First-principles data

rutile stannic oxide, complex formed by substitutional In on the Sn site and substitutional In on the Sn site (In(Sn)–In(Sn)), charge 0, spin 1, about Cs symmetry, nucleus: Sn with 6 O at 2.01 to 2.18 Å, 3.96 Å from the atom with the most spin by DD-PBE0 on HSE06 geometries (remark: the isotropic part lacks core polarization) -> isotropic ¹¹⁹Sn hyperfine coupling a 51.5 MHz, axial ¹¹⁹Sn hyperfine coupling b (A∥ = a + 2b) 2.15 MHz